| crystal | functional | formation energy relative to the atom in crystalline Si [eV] | energy change in the hop [eV] |
|---|---|---|---|
| Si hopping along Si⁰-Si²⁺-O at a Si(001)/SiO2 interface, model A (entry 38: Si-Si 2.34 Å, Si-O-Si 143°) | r2SCAN (CP2K, relaxed) | 4.01 | 0.358 |